Relaxed structures from a DFT study of Ni on Ti's site in TiO2 (I41/amd)

They can include metastable forms, forms that only their symmetry keeps from distorting, and reference structures, such as a clean host or a free molecule. Many lattices were held, and may come from another functional. Learned potentials proposed many of the starting structures, and made any amorphous part.

A supercell with the defect (1 Ni, 108 O and 53 Ti atoms, charge -1, net moment 3 μB), relaxed in HSE06:
162
Lattice="-3.7775 7.5551 9.5809 -7.5551 3.7775 -9.5809 -13.2214 -1.8888 4.7904" pbc="T T T"
O -15.113 2.833 -6.405
O -11.333 2.834 -6.411
O -7.554 2.833 -6.361
Ti -13.202 2.832 -6.003
Ti -9.396 2.836 -6.015
Ti -5.717 2.833 -6.016
O -13.223 4.722 -5.572
O -9.448 4.726 -5.57
O -17.001 2.839 -4.011
O -13.221 2.832 -4.012
O -9.436 2.833 -4.008
O -5.671 2.833 -4.006
O -9.447 6.612 -4.009
Ti -16.999 4.722 -3.593
Ti -13.22 4.714 -3.596
Ti -9.446 4.709 -3.6
O -15.11 4.726 -3.176
O -11.333 4.715 -3.183
O -7.554 4.727 -3.176
O -16.999 0.941 -1.62
O -13.222 0.936 -1.619
O -9.442 0.936 -1.617
O -5.662 0.943 -1.613
O -1.884 0.944 -1.611
O -20.776 4.721 -1.611
O -16.994 4.719 -1.613
O -13.221 4.704 -1.62
O -9.442 4.705 -1.62
O -5.666 4.719 -1.616
O -13.216 8.499 -1.61
O -9.45 8.5 -1.61
Ti -15.133 0.942 -1.212
Ti -11.34 0.933 -1.204
Ti -7.558 0.94 -1.203
Ti -3.779 0.943 -1.196
Ti -18.886 4.723 -1.196
Ti -15.109 4.72 -1.198
Ti -11.331 4.698 -1.199
Ti -7.557 4.721 -1.202
Ti -11.334 8.451 -1.166
O -18.879 2.837 -0.778
O -15.109 2.829 -0.782
O -11.33 2.814 -0.79
O -7.552 2.829 -0.781
O -3.77 2.836 -0.779
O -18.884 6.612 -0.776
O -15.101 6.608 -0.781
O -11.332 6.581 -0.807
O -7.56 6.607 -0.78
O -11.332 10.389 -0.734
O -15.116 0.943 0.781
O -11.336 0.938 0.778
O -7.556 0.943 0.779
O -3.778 0.95 0.78
O -18.89 4.724 0.781
O -15.122 4.718 0.775
O -11.33 4.699 0.762
O -7.549 4.717 0.776
O -11.332 8.42 0.763
O -15.113 8.494 0.779
Ni -11.333 10.389 1.118
Ti -18.885 2.821 1.19
Ti -15.107 2.825 1.194
Ti -11.332 2.836 1.195
Ti -7.552 2.828 1.195
Ti -3.774 2.833 1.199
Ti -22.675 6.609 1.202
Ti -18.892 6.606 1.2
Ti -15.109 6.606 1.197
Ti -11.332 6.627 1.205
Ti -7.556 6.606 1.197
Ti -15.062 10.388 1.207
O -17.001 2.832 1.615
O -13.224 2.838 1.608
O -9.441 2.828 1.614
O -5.667 2.834 1.618
O -20.781 6.611 1.62
O -17.004 6.61 1.617
O -13.231 6.587 1.62
O -9.434 6.584 1.623
O -13.226 10.388 1.621
O -11.338 -0.946 3.18
O -15.112 2.846 3.171
O -11.331 2.848 3.169
O -7.556 2.834 3.175
O -3.781 2.832 3.179
O -18.892 6.61 3.178
O -15.116 6.616 3.176
O -11.331 6.617 3.175
O -7.551 6.611 3.178
Ti -13.222 -0.893 3.623
Ti -9.44 -0.945 3.591
Ti -17.003 2.837 3.591
Ti -9.446 2.837 3.592
Ti -5.668 2.833 3.596
Ti -1.892 2.834 3.598
Ti -13.225 2.86 3.593
Ti -20.781 6.616 3.597
Ti -17.002 6.618 3.593
Ti -13.225 6.624 3.593
Ti -9.443 6.615 3.595
Ti -5.668 6.614 3.596
O -9.45 0.948 4.01
O -13.221 0.974 3.986
O -17 4.724 4.011
O -13.223 4.737 4.005
O -9.44 4.723 4.013
O -5.665 4.722 4.014
O -20.786 8.5 4.01
O -17.003 8.5 4.008
O -13.228 8.501 4.009
O -9.435 8.496 4.014
O -13.223 -0.865 5.555
O -17.007 2.838 5.568
O -9.438 2.837 5.568
O -5.667 2.832 5.571
O -13.221 2.857 5.556
O -20.779 6.605 5.569
O -17.002 6.612 5.569
O -13.22 6.616 5.568
O -9.439 6.61 5.572
O -5.665 6.611 5.572
Ti -13.22 0.926 5.997
Ti -16.998 4.724 5.988
Ti -13.218 4.718 5.988
Ti -9.436 4.724 5.99
Ti -5.654 4.722 5.991
Ti -20.824 8.501 5.996
Ti -17.016 8.503 5.992
Ti -13.226 8.504 5.986
Ti -9.436 8.508 5.986
O -15.119 0.973 6.414
O -11.324 0.973 6.414
O -18.887 4.723 6.409
O -15.111 4.727 6.407
O -11.328 4.728 6.41
O -7.551 4.724 6.412
O -3.779 4.721 6.403
O -22.662 8.5 6.413
O -18.888 8.502 6.405
O -15.109 8.499 6.405
O -11.329 8.498 6.408
O -7.552 8.501 6.412
O -16.998 4.719 7.966
O -13.22 4.718 7.965
O -9.44 4.719 7.969
Ti -15.112 4.721 8.386
Ti -11.332 4.725 8.385
Ti -7.553 4.726 8.388
O -15.111 2.834 8.805
O -18.885 6.609 8.803
O -15.108 6.604 8.801
O -11.328 6.609 8.802
O -7.544 6.611 8.801
O -15.113 4.721 10.362
O -11.338 4.722 10.362
Ti -18.872 6.613 10.783
Ti -15.113 6.612 10.786
Ti -11.319 6.609 10.787
O -17 6.613 11.195
O -13.225 6.611 11.202
O -9.447 6.61 11.197
